DFT results

dissociation of adsorbed CHC into adsorbed C2 and H on O-precovered Ru(10$\bar{1}$5) (8.9 O atoms per nm²), 1.35 nm² cell; rev-vdW-DF2 (remark: the layer rearranges into a higher form than its reference, and a lower one may exist; the search may have missed a lower arrangement of the layer); d(C–H) at the transition state for the bond being cleaved: 1.57 Å; magnitude of the imaginary vibrational wavenumber at the saddle point, slab kept rigid: 725 cm⁻¹; net atomic Bader charges summed over the adsorbate in the transition state: -0.79 e; ΔZPE‡ (forward): -0.13 eV
low-cristobalite SiO$_{2}$(101) (single-silanol coverage: 4.9 nm⁻²), band of the antisymmetric Hf-Cl stretch of Cl bonded to Hf (one mode per cell) at the reacting site after the step Ga-O-H* + HfCl4 → Ga-O-HfCl3* + HCl (earlier: GaMe3 binds at O-H and loses Me as CH4, then H2O replaces the grafted group's Me with OH, releasing CH4 (twice)), 1.6 nm² cell; PBEsol (remark: not checked against measurements; another conformer than in r2SCAN+rVV10; the product may have lower forms; less sure, as it couples to atoms that were held); surface-normal component of the infrared intensity per cell: 6.5 km/mol
bare tetragonal W$_{2}$N(001), of the β-Mo$_{2}$N type, ordered monolayer of the thiol C12H26S (R-SH → RS* + ½ H2, R = dodecyl), 5.46 molecules per nm², 1 per cell; r²SCAN+rVV10 on rev-vdW-DF2 geometries (remark: not checked against measurements); work function of the bare surface: 3.92 eV
intermediate of the gas-phase protolysis MoCp2Cl2 + N2H4 → Mo(NH2NH)Cp2Cl + HCl, singlet, whose only reacting bonds are the old H-N and the new Mo-N; r²SCAN-D4//ωB97X-D3(BJ) (remark: not checked against measurements); enthalpy change from the free reactants at 298 K: -38.7 kJ mol⁻¹